Q: What does DFT-r2SCAN give for In2IBr in Pmmn?
A: The theoretical least direct gap is 1.58 eV.

Task: estimate the DFT-HSE06 result for Na₂CaSiO₄ in No. 82.
Answer: theoretical least direct gap 5.39 eV